1. Au3NbSeS2Te (space group Cm): DFT-HSE06 density 7.130 g/cm3, average nearest-neighbor distance 2.458 Å, length of lattice vector a 8.317 Å, cell length b 8.828 Å, c-axis lattice parameter 6.060 Å, interaxial angle β in the conventional cell 92.20 deg
2. tetragonal potassium gold hydride (K2AuH5) (space group I4mm): DFT-r2SCAN density 3.379 g/cm3, average nearest-neighbor distance 1.972 Å, length of lattice vector a 5.676 Å, c-axis lattice parameter 8.548 Å, mean K-site bond distance (CN = 10) 2.933 Å
3. tetragonal ordered Ga0.2Sc0.8N (space group I-4): DFT-HSE06 density 3.855 g/cm3, average nearest-neighbor distance 2.041 Å, length of lattice vector a 7.579 Å, c-axis lattice parameter 4.793 Å, Sc–neighbour distance averaged over the 4 closest atoms 2.097 Å
4. LaMg2As2 (space group C2/m): DFT-r2SCAN density 4.660 g/cm3, average nearest-neighbor distance 2.740 Å, La–neighbour distance averaged over the 6 closest atoms 3.156 Å
5. L12 Al3Ti, +1% uniaxial strain along [110]: DFT-r2SCAN density 3.436 g/cm3, average nearest-neighbor distance 2.793 Å, minimum distance from Ti to its nearest neighbors 2.793 Å, maximum first-shell bond length around titanium 2.825 Å, average Poisson strain -0.206 % [experimental value: unstrained Al3Ti (I4/mmm): density 3.4 g/cm³]
6. tetragonal lanthanum vanadium oxide (LaVO4) (space group I4_1/a): DFT-PBEsol density 5.329 g/cm3, average nearest-neighbor distance 1.848 Å, length of lattice vector a 5.167 Å, c-axis lattice parameter 11.85 Å, mean La-site bond distance (CN = 8) 2.500 Å
7. tetragonal Cu2Al3 intermetallic (space group I4/mmm): DFT-r2SCAN density 5.013 g/cm3, average nearest-neighbor distance 2.605 Å, length of lattice vector a 2.741 Å, c-axis lattice parameter 18.34 Å, mean Cu-site bond distance (CN = 14) 2.797 Å
8. monoclinic lithium magnesium tin selenide (Li2MgSnSe4) (space group P2/m): DFT-r2SCAN density 4.671 g/cm3, average nearest-neighbor distance 2.706 Å, length of lattice vector a 6.701 Å, cell length b 3.888 Å, c-axis lattice parameter 6.822 Å, interaxial angle β in the conventional cell 109.0 deg [experimental value: Li2MgSnSe4 (orthorhombic): density 3.867 g/cm³ (calculated from X-ray cell)]
9. Cs2PbI4 (space group C2/m): DFT-HSE06 density 4.668 g/cm3, average nearest-neighbor distance 3.443 Å, length of lattice vector a 15.26 Å, cell length b 4.922 Å, c-axis lattice parameter 10.30 Å, interaxial angle β in the conventional cell 115.6 deg
10. orthorhombic AsBi4Ga3In2 (space group Imm2): DFT-r2SCAN density 6.891 g/cm3, average nearest-neighbor distance 2.723 Å, length of lattice vector a 4.500 Å, cell length b 4.513 Å, c-axis lattice parameter 32.03 Å, mean Bi-site bond distance (CN = 4) 2.799 Å
11. tetragonal magnesium aluminum niobium oxide (Mg2AlNbO6) (space group I4/m): DFT-PBEsol density 4.275 g/cm3, average nearest-neighbor distance 1.947 Å, length of lattice vector a 5.261 Å, c-axis lattice parameter 7.422 Å, mean Mg-site bond distance (CN = 12) 2.652 Å
12. Hf3WO8 (space group Immm): DFT-r2SCAN density 9.562 g/cm3, average nearest-neighbor distance 2.041 Å, length of lattice vector a 6.346 Å
13. trigonal Pd2AgGa2 intermetallic (space group P-3m1): DFT-r2SCAN density 8.992 g/cm3, average nearest-neighbor distance 2.530 Å, length of lattice vector a 4.398 Å, c-axis lattice parameter 5.072 Å, mean Pd-site bond distance (CN = 8) 2.636 Å
14. tetragonal Nb2W intermetallic (space group I4/mmm): DFT-r2SCAN density 11.89 g/cm3, average nearest-neighbor distance 2.791 Å, length of lattice vector a 3.245 Å, c-axis lattice parameter 9.809 Å, mean Nb-site bond distance (CN = 14) 3.008 Å
15. AgZn2I5 (space group P1), at 3 GPa: DFT-r2SCAN density 5.700 g/cm3, average nearest-neighbor distance 2.590 Å, minimum distance from I to its nearest neighbors 2.527 Å, maximum first-shell bond length around iodine 3.478 Å, volume strain ε_V -17.18 %
16. tetragonal CGeHf2 (space group P4/mmm): DFT-r2SCAN density 11.35 g/cm3, average nearest-neighbor distance 2.523 Å, C–neighbour distance averaged over the 6 closest atoms 2.528 Å, Ge–neighbour distance averaged over the 6 closest atoms 2.528 Å